Calculated properties

MgNiO3 (Pnma), (001) surface, 7.3 Å film | DFT-HSE06 | calculated E_gap: 1.08 eV
MoZrGe (Pnma), (010) facet, 5.3 Å slab | DFT-PBEsol | calculated E_gap: 0.00 eV
Cu2CeK2S4 (C2/m) | HSE12s | calculated E_gap: 1.49 eV
Cd2Rb2OSe2 (P-1) | PBEsol0 | calculated E_gap: 2.91 eV
AgCl (P42/mnm), (100) surface, 7.1 Å film | HSE12 | calculated E_gap: 3.44 eV [measured: bulk AgCl (Fm-3m): band gap 3.2 eV (indirect)]
BAl4PAs4 (Cm) | DFT-r2SCAN | calculated E_gap: 0.73 eV
ZrScMg (P4/nmm) | HISS | calculated E_gap: 0.00 eV
SrPdAl3 (I4mm), (100) surface, 10.8 Å film | HSEsol | calculated E_gap: 0.00 eV
Mo4Nb5 (I4/mmm), (110) facet, 20.4 Å slab | DFT-PBEsol | calculated E_gap: 0.00 eV
PdYGe2 (P21/m), (010) facet, 8.5 Å slab | r²SCAN+D3(BJ)-ATM | calculated E_gap: 0.00 eV
AlPd2 (Pnma), (001) facet, 3.9 Å slab | HSE03 | calculated E_gap: 0.00 eV
Ga3AlP4S12Se4 (P1) | DFT-HSE06 | calculated E_gap: 3.15 eV